WC-type NbN, +4.5% shear strain between [11-20] and [1-100] | PBEsol | ⟨d$_{NN}$⟩ 2.199 angstrom | shortest bond length from N to its first coordination sphere 2.199 angstrom | longest N–neighbour distance in the first coordination sphere 2.235 angstrom
Mo$_3$Ru (space group #123), on the lattice of Ta3Ru | r2SCAN | ⟨d$_{NN}$⟩ 2.782 angstrom | Mo-site bond distance averaged over the first neighbor shell 2.935 angstrom
HfTi$_4$Mn (space group #12), -3.6% biaxial strain in the (001) plane, other dimensions held | r2SCAN | ⟨d$_{NN}$⟩ 2.492 angstrom | shortest bond length from Hf to its first coordination sphere 2.729 angstrom | longest Hf–neighbour distance in the first coordination sphere 3.080 angstrom
Rb3KI4 (space group Cmmm), -3% biaxial strain in the (001) plane, other dimensions held | r2SCAN | ⟨d$_{NN}$⟩ 3.538 angstrom | shortest bond length from K to its first coordination sphere 3.492 angstrom | longest K–neighbour distance in the first coordination sphere 3.553 angstrom
Co$_2$NiSn$_3$ (space group #12), on the lattice of Co2NiAl3 | PBEsol | ⟨d$_{NN}$⟩ 2.387 angstrom | Sn-site bond distance averaged over the first neighbor shell 2.608 angstrom
TiTaSb (space group I4/mmm), +3.6% shear strain between [001] and [110] | r2SCAN | ⟨d$_{NN}$⟩ 2.815 angstrom | shortest bond length from Ta to its first coordination sphere 2.853 angstrom | longest Ta–neighbour distance in the first coordination sphere 3.037 angstrom
AlB2-type MnB2 (space group P6/mmm), +2.25% shear strain between [0001] and [11-20] | r2SCAN | ⟨d$_{NN}$⟩ 1.916 angstrom | shortest bond length from Mn to its first coordination sphere 2.278 angstrom | longest Mn–neighbour distance in the first coordination sphere 2.322 angstrom
NbAuIn$_2$ (space group #123), on the lattice of NbCuIn2 | r2SCAN | ⟨d$_{NN}$⟩ 2.916 angstrom | ⟨d⟩ from the Au site to its 12 NNs 2.943 angstrom
delafossite YCuO$_2$ (space group #166), +2% biaxial strain in the (11-20) plane, other dimensions held | r2SCAN | ⟨d$_{NN}$⟩ 1.955 angstrom | shortest bond length from Y to its first coordination sphere 2.307 angstrom | longest Y–neighbour distance in the first coordination sphere 2.326 angstrom
CoSb2-type IrN$_2$, +1.5% uniaxial strain along [100], other dimensions held | HSE06 | ⟨d$_{NN}$⟩ 1.623 angstrom | shortest bond length from N to its first coordination sphere 1.419 angstrom | longest N–neighbour distance in the first coordination sphere 1.419 angstrom
Sr$_3$TaN$_3$ (space group #63), on the lattice of Ca3TaN3 | r2SCAN | ⟨d$_{NN}$⟩ 2.170 angstrom | Sr-site bond distance averaged over the first neighbor shell 2.558 angstrom
In$_2$Al$_5$P$_3$As$_4$ (space group #160), -4.5% uniaxial strain along [0001], other dimensions held | r2SCAN | ⟨d$_{NN}$⟩ 2.395 angstrom | shortest bond length from Al to its first coordination sphere 2.304 angstrom | longest Al–neighbour distance in the first coordination sphere 2.443 angstrom
SrAg$_2$Si$_2$ (space group #139), on the lattice of SrAg2Zn2 | r2SCAN | ⟨d$_{NN}$⟩ 2.698 angstrom | ⟨d⟩ from the Si site to its 5 NNs 2.615 angstrom
GaBi (space group #129), on the lattice of InBi | PBEsol | ⟨d$_{NN}$⟩ 3.018 angstrom | ⟨d⟩ from the Ga site to its 12 NNs 3.479 angstrom
InAlS$_2$ (space group #15), on the lattice of InAlSe2 | PBEsol | ⟨d$_{NN}$⟩ 2.461 angstrom | ⟨d⟩ from the S site to its 2 NNs 2.295 angstrom
Sc$_4$PdNi$_2$Cu (space group #166), +3% shear strain between [0001] and [1-100] | r2SCAN | ⟨d$_{NN}$⟩ 2.754 angstrom | shortest bond length from Cu to its first coordination sphere 2.749 angstrom | longest Cu–neighbour distance in the first coordination sphere 2.789 angstrom
MgHgO$_2$ (space group #166) | HSE06 (remark: doubtful: two programs disagree under PBEsol) | ⟨d$_{NN}$⟩ 2.017 angstrom
As$_2$SSe$_2$ (space group #166), -2.25% biaxial strain in the (0001) plane, other dimensions held | rev-vdW-DF2 | ⟨d$_{NN}$⟩ 2.622 angstrom | shortest bond length from Se to its first coordination sphere 2.605 angstrom | longest Se–neighbour distance in the first coordination sphere 2.605 angstrom
InGa4AlNAs5 (space group Cm), on the lattice of InGa4AlNP5 | r2SCAN | ⟨d$_{NN}$⟩ 2.235 angstrom | ⟨d⟩ from the As site to its 4 NNs 2.385 angstrom
CuAu-ordered CuAlSe$_2$, +1.6% uniaxial strain along [110], other dimensions held | HSE06+D3 | ⟨d$_{NN}$⟩ 2.463 angstrom | shortest bond length from Cu to its first coordination sphere 2.463 angstrom | longest Cu–neighbour distance in the first coordination sphere 2.792 angstrom
MgHg$_2$SeTe$_2$ (space group #156), on the lattice of CdHg2SeTe2 | r2SCAN | ⟨d$_{NN}$⟩ 2.753 angstrom | ⟨d⟩ from the Mg site to its 4 NNs 2.798 angstrom
CsTiO$_6$Cl (space group #149), +2.4% biaxial strain in the (0001) plane, other dimensions held | r2SCAN | ⟨d$_{NN}$⟩ 1.876 angstrom | shortest bond length from Cl to its first coordination sphere 1.690 angstrom | longest Cl–neighbour distance in the first coordination sphere 1.690 angstrom
W5Nb3 (space group P-4m2), on the lattice of W5Mo3 | r2SCAN | ⟨d$_{NN}$⟩ 2.591 angstrom | Nb-site bond distance averaged over the first neighbor shell 2.861 angstrom
MgCd4Se5 (space group I-4), on the lattice of MgCd4S5 | r2SCAN | ⟨d$_{NN}$⟩ 2.495 angstrom | ⟨d⟩ from the Se site to its 4 NNs 2.526 angstrom
ScSbSe (space group #139), on the lattice of ScAsSe | PBEsol | ⟨d$_{NN}$⟩ 2.683 angstrom | ⟨d⟩ from the Sb site to its 4 NNs 2.624 angstrom
Ba2Cu3AgO4 (space group C2/m), +2% uniaxial strain along [010], other dimensions held | r2SCAN | ⟨d$_{NN}$⟩ 1.999 angstrom | shortest bond length from Ag to its first coordination sphere 2.094 angstrom | longest Ag–neighbour distance in the first coordination sphere 2.094 angstrom
Co3N (space group P6322), -2.25% biaxial strain in the (11-20) plane, other dimensions held | PBEsol | ⟨d$_{NN}$⟩ 1.821 angstrom | shortest bond length from N to its first coordination sphere 1.820 angstrom | longest N–neighbour distance in the first coordination sphere 1.832 angstrom
Cd$_3$Sn$_3$S$_4$Se$_2$ (space group #156), on the lattice of Pb3Sn3S4Se2 | PBEsol | ⟨d$_{NN}$⟩ 2.732 angstrom | ⟨d⟩ from the Cd site to its 6 NNs 2.900 angstrom
Ca$_3$LaFe$_4$C$_4$ (space group #107), -1.5% biaxial strain in the (100) plane, other dimensions held | r2SCAN | ⟨d$_{NN}$⟩ 2.223 angstrom | shortest bond length from La to its first coordination sphere 2.822 angstrom | longest La–neighbour distance in the first coordination sphere 3.430 angstrom
LuIr$_4$Au (space group #216), on the lattice of LuNi4Au | r2SCAN | ⟨d$_{NN}$⟩ 2.557 angstrom | ⟨d⟩ from the Ir site to its 6 NNs 2.420 angstrom
Ca$_2$VAsO$_7$ (space group #8), +1% uniaxial strain along [100], other dimensions held | r2SCAN | ⟨d$_{NN}$⟩ 1.805 angstrom | shortest bond length from V to its first coordination sphere 1.688 angstrom | longest V–neighbour distance in the first coordination sphere 1.789 angstrom
AgGeSb (space group F-43m), on the lattice of AgSnSb | PBEsol | ⟨d$_{NN}$⟩ 2.916 angstrom | ⟨d⟩ from the Ge site to its 4 NNs 2.916 angstrom